Simulation summary

Calculations on a surface Ru atom (bonded to O and 9 Ru, and to In of the adsorbate; 1.2 Å below the adsorbate-free surface's top heavy atom; one of 3 alike) beside reacted InMe3 (split into CH3In (on Ru) and 2 × CH3 (on Ru)) on O-precovered Ru(0001) (0.25 ML, hcp sites, 2×2) (surface concentration Γ = 0.99 nm⁻²) with r2SCAN ΔSCF on r2SCAN+rVV10 geometries (remark: its lab check passed, but had no case like this; other products may be lower) yield an E_B(Ru 3d5/2) (E_F = 0, calibrated to one experimental line) of 279.89 eV, a XPS chemical shift of Ru 3d5/2 from the substrate component of -0.11 eV, an initial-state contribution to the substrate-referenced ruthenium 3d5/2 binding-energy shift of -0.04 eV and a core-hole screening contribution to the Ru 3d5/2 BE shift relative to the substrate signal of -0.07 eV.